Computed values

According to DLPNO-CCSD(T)/CBS//B3LYP-D4 plus ωB97M-V/SMD solvation, the aqueous cleavage of the Si-Si bond of SiH3-SiH3 (a cluster model of silicon) by HF2⁻ with NH4⁺ (1 M pre-complexed etchant, +3 explicit H2O, associative route) (remark: this method missed its lab check; the change with temperature is unreliable) has a log10 of the Eyring rate constant per bond (s⁻¹) at 80 °C and 1 M preassociated etchant of -4.4.
According to HSE06 at r²SCAN's lattice, the S_O-Sn_Zn associate in ZnO (charge +2, C3v symmetry, local vibrational mode: the highest of 2 found about its light atoms, mainly a stretch of Sn-S, in a phonon gap) (remark: its lab check passed, but had no case like this; further local modes may be missing) has a mode frequency (harmonic) of 346 1/cm.